{"compound": "cubic FeAl", "space_group": "Pm-3m, no. 221", "system": "ε_biax = +1.6% in the (001) plane", "method": "PET-OMat-S (machine-learned potential)", "E(ε) − E(0) [meV/atom]": 3.006, "average in-plane normal stress (+ tensile, − compressive) [GPa]": 2.471}
{"compound": "tetragonal TiSi2C3", "space_group": "I-4m2, no. 119", "system": "+2% (001) biaxial strain, out-of-plane dimension fixed", "method": "PBE", "E(ε) − E(0) [meV/atom]": 12.00, "average in-plane normal stress (+ tensile, − compressive) [GPa]": 8.093}
{"compound": "trigonal InGaPSb", "space_group": "P3m1, no. 156", "system": "ε_biax = +2.4% in the (0001) plane", "method": "LDA", "E(ε) − E(0) [meV/atom]": 12.69, "average in-plane normal stress (+ tensile, − compressive) [GPa]": 3.093}
{"compound": "rhombohedral PtCu4", "space_group": "R-3m, no. 166", "system": "+1.5% (0001) biaxial strain, out-of-plane dimension fixed", "method": "SevenNet-l3i5 (machine-learned potential)", "E(ε) − E(0) [meV/atom]": 7.248, "average in-plane normal stress (+ tensile, − compressive) [GPa]": 5.719}